DFT results

Formula; System; Theory; Remark; ²⁹Si a_iso [MHz]; Anisotropic ²⁹Si hyperfine constant b (A∥ = a + 2b) [MHz]
4H-carborundum; Si_{C}-Cl_{C} pair, 4H polytype, charge +2, spin 1/2, on the hexagonal site of C and the quasi-cubic site of C, about Cs symmetry, nucleus: Si with 3 C at 1.84 Å, 1 Cl at 2.54 Å and 3 Si at 2.62 to 2.64 Å, with the most spin; PBEsol on HSE06 geometries; the isotropic part lacks core polarization; -113; -38.9